Q: What does r2SCAN+U give for KCuNb3O9 (Pnc2) (remark: the magnetic order is undecided)?
A: The highest magnetic moment on any atom is 0.70 Bohr magnetons, the μ_0M_s is 0.03 T and the E(lowest non-FM order) − E(FM) is -1 meV per magnetic atom.

Q: What does DFT-r2SCAN give for hexagonal LiGdZn₂Ge₂ (P6₃/mmc) (remark: the magnetic order is undecided)?
A: The highest magnetic moment on any atom is 7.09 Bohr magnetons, the μ_0M_s is 0.78 T, the spin polarization ratio at the Fermi energy (absolute value) is 37 % and the E(lowest non-FM order) − E(FM) is -1 meV per magnetic atom.

Task: estimate the DFT-r2SCAN result for orthorhombic FeCoSi (Pnma).
Answer: highest magnetic moment on any atom 2.66 Bohr magnetons, μ_0M_s 1.03 T, spin polarization ratio at the Fermi energy (absolute value) 9 % and E(lowest non-FM order) − E(FM) 78 meV per magnetic atom

Task: estimate the r2SCAN+U result for 12R-Rb₂LiFeF₆ (remark: the magnetic order is undecided).
Answer: highest magnetic moment on any atom 4.11 Bohr magnetons, μ_0M_s 0.00 T and E(lowest non-FM order) − E(FM) 0.0 meV per magnetic atom